crystal, symmetry, system, functional, remark, result
CoSb2-type iridium dinitride, -, -, DD-RSH-CAM, -, theoretical largest eigenvalue gap in the neighborhood of the Fermi level 0.914 eV; theoretical HOMO-LUMO gap 0.914 eV
Cs2InCl5, P4/mmm, "chlorine-site selenium (Se_Cl) (6-fold site), 1-in-20 replacement", r2SCAN+D3(BJ), -, total spin magnetic moment of the cell 1 Bohr magnetons; largest local magnetic moment (spin contribution) 0.603 Bohr magnetons
Y6Pd3In22Sn2, P1, closely spaced impurity pair, HSE06, -, DOS near EF (about ±0.4 eV) 0.333 states/eV per atom
PdNb2S4Se2, C2/m, "atomically thin sheet, thickness 1 layer", HSE06+D3(BJ), doubtful, vacuum work function 5.4 eV
Mg2MnI3Br3, P1, -, DD-RSH-CAM, -, net magnetization 0.6 μB/atom
LaZn2GaGe, P4/nmm, "neutral gallium-site vacancy (V_Ga), 40-atom simulation cell", PBEsol, -, DOS near EF (about ±0.4 eV) 0.287 states/eV per atom
InSiTe3, P-31m, "Tl substituting for Si, 25% Tl", r2SCANh, -, theoretical HOMO-LUMO gap 0.000 eV
PdCuZn2, Fm-3m, "neutral Pd-on-Zn antisite, 32-atom cell", r2SCAN+rVV10+SOC, -, DOS near EF (about ±0.4 eV) 0.321 states/eV per atom